Computed values

Formula; Symmetry; Case; Method; Remark; Result
CuPSe2Tl2; I-4m2; -; GGA-PBEsol; without LO-TO splitting; highest optical phonon frequency at Γ 271 1/cm
Mg2PdPtSi4Sr2; C222; -; DFT-LDA; doubtful: it includes the strain energy of another functional's geometry; mixing energy relative to SrMgPdSi2 and SrMgPtSi2 in the I-4m2 structure -0.711 meV/atom
AlAs2In3P2; P3m1; -3% [1-100] uniaxial strain; r2SCAN meta-GGA; -; lowest optical phonon frequency at Γ (imaginary shown as negative) 37.69 1/cm
BiF4Fr2H2Rb; I4/mmm; -; r2SCANh; -; theoretical E_gap 3.15 eV
Al2AsSb; R3m; +1% uniaxial strain along [11-20]; GGA-PBEsol; -; theoretical E_gap 0.34 eV
CuPt2W; Cmmm; -; GGA-PBEsol; -; atomic volume 14.2 Å³ per atom
K2MgSe4Sn; I-4; -; PET-OMAD-S (machine-learned potential); -; atomic volume 31.1 Å³ per atom
Cd4STe3; Amm2; -; HSE06 hybrid DFT; -; theoretical E_g^dir 1.104 eV
MoReS6Ti; Cm; -; PBEsol+DMFT; -; "largest long-lived d-shell local moment in the paramagnetic state 0.099 μ_B; instantaneous d-shell moment (maximum over sites) 1.742 μ_B; quasiparticle mass enhancement 1.114"
B2BaRh3; P6/mmm; (0001) plane strained biaxially by -1%; GGA-PBEsol; -; "electronic density of states near the Fermi level (within about 0.2 eV) 0.337 states/eV per atom; elastic strain energy 3.485 meV/atom; average in-plane stress (tensile positive) -4.047 GPa"
Pb3Sn2Te6Zn; Amm2; cell parameters taken from Pb3CdSn2Te6; r2SCAN meta-GGA; -; electronic density of states near the Fermi level (within about 0.4 eV) 0.088 states/eV per atom
NbPdRh2; P4/mmm; -; GGA-PBEsol; without LO-TO splitting; highest optical phonon frequency at Γ 220 1/cm